Computed values

Task: estimate the PBE result for an YScInN3(110) slab [I4mm] (4.7 Å thick film).
Answer: surface energy 0.83 J/m²

Q: What does r2SCAN+SOC give for the (110) surface of VTaC2 [P4/mmm] (6.5 Å film)?
A: The surface energy is 1.55 J/m².

Q: What does LDA give for the Sb_Sn defect (site 2 of 2) in ordered Sn0.75Ge0.25O2 [Immm] (substituted fraction x = 1/6) (remark: doubtful)?
A: The substitution energy is 1.42 eV.

Task: estimate the r2SCAN+D3(BJ) result for a sheet of Sn2GeTe4Se2.
Answer: work function 5.36 eV

Q: What does r2SCAN give for ScGaAl2P4 [P4/mmm] ((001) biaxial strain, ε∥ = +3%)?
A: The lattice constant a is 3.751 Å and the lattice constant c is 10.09 Å.

Task: estimate the vdW-DF-cx result for a zinc-blende Si0.5Ge0.5(110) slab [F-43m] (d_slab = 5.9 Å, hydrogen termination).
Answer: electron affinity 3.10 eV

Q: What does PET-MAD-S 1.6 (machine-learned potential) give for the (001) surface of Ru2Al3 [I4/mmm] (7.2 Å film)?
A: The surface energy is 1.48 J/m².

Task: estimate the MACE-MPA-0 (machine-learned potential) result for a neutral In vacancy in Sc2InN3 [C2/m] (24-atom cell, from the pure elements).
Answer: formation energy 2.72 eV

Task: estimate the PET-OMat-S (machine-learned potential) result for cubic CaTiO3.
Answer: shear modulus (Hill average) 101.2 GPa, Young's modulus (Hill average) 254.0 GPa, elastic constant C11 325.8 GPa, elastic constant C12 96.90 GPa, elastic constant C44 93.16 GPa and Poisson's ratio (Hill average) 0.256
Experimentally, CaTiO3 (perovskite, Pnma) has a shear modulus of 104 GPa and a Poisson's ratio of 0.25.

Task: estimate the PBE result for the neutral Zn_i defect in wurtzite ZnTe [P6_3mc] (Zn-rich case, periodic cell with 36 atoms).
Answer: formation energy 1.70 eV

Task: estimate the PBE result for InGaAlP3 [Cm].
Answer: shortest distance between two atoms 2.375 Å

Task: estimate the optB86b-vdW result for Ir substituting for Nb (site 1 of 2) in MgNb2O6 [P-421m] (1 in 8) (remark: doubtful: it includes the strain energy of another functional's geometry).
Answer: substitution energy 7.97 eV

Task: estimate the PBE result for Ga7P4Sb3 [R3].
Answer: bulk modulus 60 GPa

Task: estimate the PBEsol result for Ti4PdPt3SnSi3 [R3m].
Answer: mean electron effective mass 0.58 electron masses

Q: What does r2SCAN+D3(BJ) give for a 2D sheet of ordered SnS0.5Se1.5 [Cm] (layer number N = 1) (remark: doubtful)?
A: The electron affinity is 5.19 eV.

Q: What does PBE+D3(BJ) give for a sheet of HfPt3Se8 [P2/m] (1 layer)?
A: The electron affinity is 4.58 eV.